DFT results

- δ′-SrSiO3 (space group P21/c), H substituting for O (site 3 of 6), 1 in 24: r²SCAN+D4 total magnetic moment per cell 1 Bohr magnetons, highest spin moment of any atom 0.082 Bohr magnetons
- MnB4O7 (space group Cmcm), Si substituting for B (site 1 of 2), 1 in 16: EV93 total magnetic moment per cell 19 Bohr magnetons, highest spin moment of any atom 4.352 Bohr magnetons
- 4H-SiC (space group No. 186), Cd_Si defect (site 2 of 2), substituted fraction x = 1/16: LAK (remark: doubtful: the moment doesn't fit the electron count, so bands are partly filled on this k-mesh) total magnetic moment per cell 0.625 Bohr magnetons, highest spin moment of any atom 0.093 Bohr magnetons
- trigonal Pb6S5Se (space group No. 164), N_S defect (site 2 of 3), substituted fraction x = 1/15: AM05 (remark: doubtful) total magnetic moment per cell 0.007 Bohr magnetons, highest spin moment of any atom 0.001 Bohr magnetons